Computed values

bilayer of GaSe-type In2SeTe (Te-In-In-Se from the bottom) on GaSe-type In2SeTe (Se-In-In-Te from the bottom) with its upper layer shifted 1/6 of the cell's long diagonal from AbbA AbbA stacking, sites lettered from the bottom, anions in capitals, AbbA BccB is at 1/3
functional: r2SCAN+rVV10
remark: not checked against measurements
total energy minus that of the AbbA BccB stacking sequence: 55.73 meV per unit cell
vdW gap d<sub>vdW</sub> (atomic plane to atomic plane): 3.875 Å
potential step (top vacuum minus bottom vacuum): -3.8 mV